* trigonal ammonium hexafluorotitanate(IV) (P3̄m1, No. 164): r2SCAN+rVV10 electron density of states mass 31 m_e, effective density of conduction states at 300 K 4.3e+21 per cm³, distance to the next conduction band 0.00 eV, hole mass 18 m_e, hole density of states mass 34 m_e, effective density of valence states at 300 K 4.9e+21 per cm³
* beta-Cu₄Ti: DFT (r2SCAN) elastic constant (C44) 36.3 GPa, elastic constant (C55) 52.1 GPa, elastic constant (C66) 44.7 GPa
* rhombohedral AlBaF₆ (R3̄m, No. 166): DFT (r2SCAN) magnetisation 0.11 T, spin polarisation at Fermi level -100 %
* hexagonal strontium nitride bromide (P6₃/mmc, No. 194): r2SCAN+rVV10 energy above hull 0.0 meV/atom, cohesive energy 4.10 eV/atom, density 4.62 g/cm³